r²SCAN+rVV10 predicts that rutile TiO2 with 1 Ti replaced by Be and 2 by Sb in a supercell of 16 formula units (stress-free P1 structure, lowest-energy arrangement identified) (remark: not checked against measurements; the rutile cell is partly reconstructed; the rutile cell can't hold a distortion that may lower it) has a Sb-site ECoN of 5.9, a maximum displacement of antimony atoms from their ideal sites of 0.13 Å, a mean beryllium–ligand distance of 1.636 Å, a minimum bond length around Be of 1.596 Å, a Be-site ECoN of 3.8 and a maximum displacement of beryllium atoms from their ideal sites of 1.53 Å.